an O vacancy with added NH near the interface of amorphous SiO2 on amorphous InGaZnO4, 3.3 Å into the amorphous InGaZnO4 from interface 1 by HISS (remark: one site in one model; includes a wider rearrangement of the stack; a lower structure may be missing; the passivant doesn't stay bonded at the defect; an unsure charge correction; not checked against measurements) → E_bind (>0 = bound) relative to free NH•, charge +2 before and after 1.79 eV, energy gain upon attaching a gas-phase NH radical (EF − E_VBM = 0 in amorphous InGaZnO₄) 5.62 eV, binding energy with respect to the gas-phase NH radical (positive when bound) for a Fermi level in the middle of the amorphous InGaZnO₄ band gap 2.06 eV
near-interface O vacancy with added NH, for a-Al₂O₃ on a-InGaZn₄O₇, in the amorphous Al₂O₃, 0.2 Å away from interface 1 by HSE06 (remark: one site in one model; not checked against measurements) → E_bind (>0 = bound) relative to free NH•, charge 0 before and after 5.24 eV
a regular Si-Si bond with added NH near the interface of nitrided SiO2 on Si(001), 1.2 Å into the Si from interface 1 by r2SCAN (remark: one site in one model; a lower structure may be missing; not checked against measurements) → E_bind (>0 = bound) relative to free NH•, charge 0 before and after 5.07 eV, binding energy (positive if bound) relative to a free NH radical (Fermi level at the VBM of Si) 5.07 eV, binding energy (positive if bound) relative to a free NH radical (Fermi level at mid-gap of Si) 5.07 eV, binding energy (positive if bound) relative to a free NH radical (Fermi level at the CBM of Si) 5.07 eV
near-interface O vacancy with added NH, for a-Al₂O₃ on a-InGaZnO₄, in the amorphous InGaZnO₄, 0.2 Å away from interface 1 by HSE06 (remark: one site in one model; a lower structure may be missing; not checked against measurements) → Eb(NH) (free-radical reference, EF = E_CBM of a-InGaZnO₄, positive if bound) 4.25 eV
near-interface O vacancy with added NH, for a-HfO₂ on a-In₂O₃, in the amorphous In₂O₃, 0.6 Å away from interface 1 by HSE06 (remark: one site in one model; not checked against measurements) → E_bind (>0 = bound) relative to free NH•, charge +1 before and after 2.95 eV, E_bind (>0 = bound) relative to free NH•, charge 0 before and after 3.95 eV
O vacancy with added NH near the interface of amorphous Al2O3 on bixbyite In2O3(001), in the amorphous Al₂O₃, 0.1 Å away from interface 1 by HISS (remark: one site in one model; includes a wider rearrangement of the stack; not checked against measurements) → E_bind (>0 = bound) relative to free NH•, charge +1 before and after 3.04 eV, E_bind (>0 = bound) relative to free NH•, charge 0 before and after 4.26 eV, binding energy (positive if bound) relative to a free NH radical (Fermi level at the CBM of bixbyite In2O3) 4.26 eV
near-interface O vacancy with added NH, for a-Al₂O₃ on a-InGa₃Zn₂O₈, in the amorphous InGa₃Zn₂O₈, 0.3 Å away from interface 1 by r2SCAN (remark: one site in one model; includes a wider rearrangement of the stack; a lower structure may be missing; not checked against measurements) → binding energy with respect to the gas-phase NH radical (positive when bound) for a Fermi level in the middle of the amorphous InGa₃Zn₂O₈ band gap 2.79 eV, Eb(NH) (free-radical reference, EF = E_CBM of a-InGa₃Zn₂O₈, positive if bound) 4.50 eV
near-interface O vacancy with added NH, for a-HfO₂ on a-InGaZn₄O₇, in the amorphous HfO₂, 0.2 Å away from interface 1 by HISS (remark: one site in one model; not checked against measurements) → E_bind (>0 = bound) relative to free NH•, charge 0 before and after 6.53 eV